tetragonal SrC$_{2}$ in I4/mmm, neutral point defect V$_{C}$, periodic cell with 24 atoms / DFT-PBE (remark: doubtful) / highest spin moment of any atom 0.478 μ_B
Zr$_{2}$CN in P4/mmm, (110)-oriented surface, 4.7 Å thick film / AM05 / average DOS within approximately ±0.2 eV of the Fermi level 0.297 states/eV per atom
GaB$_{5}$N$_{5}$P in P3m1, neutral point defect V$_{N}$ (site 1 of 5), supercell size: 48 atoms, reference: pure elements / SevenNet-0 (machine-learned potential) / ΔE$_{f}$ 2.39 eV
BiSbTe3 in P2/m / hybrid DFT (HSE06) / computed band gap E$_{g}$ 0.33 eV
SrF$_{2}$, film with its surfaces parallel to the (111) planes, ~10 Å thick, outermost F replaced by Cl / revPBE+D3(BJ) / CBM depth below vacuum 3.32 eV
NbSe$_{2}$ in P6$_{3}$/mmc, free-standing 2D crystal, number of layers: 5 / PBE+D3(BJ) / average DOS within approximately ±0.2 eV of the Fermi level 0.906 states/eV per atom
IrNiGe2 in Pmn21, (100) surface, 5.4 Å film / DFT-PBE / surface energy per unit area 1.50 J m⁻²
Pb2SnSSe2 in P3m1, (11-20) surface, 8.6 Å film / LAK / ionization potential (IP) 4.58 eV
TaSnTe$_{2}$Se$_{2}$, free-standing 2D crystal / DFT-PBE (remark: doubtful) / average DOS within approximately ±0.4 eV of the Fermi level 0.448 states/eV per atom
RbKCl$_{2}$ in P4/mmm, (110)-oriented surface, 9.8 Å thick film / HSE06@PBE / CBM depth below vacuum 1.10 eV
SnGeBiSb$_{3}$Se$_{8}$, free-standing 2D crystal / DFT-PBEsol (remark: doubtful) / work function Φ 5.46 eV
Pb2SSe in P4/nmm, neutral Cu interstitial, 32-atom cell, from the pure elements / DFT (LDA) (remark: doubtful: it includes the strain energy of another functional's geometry) / ΔE$_{f}$ 1.31 eV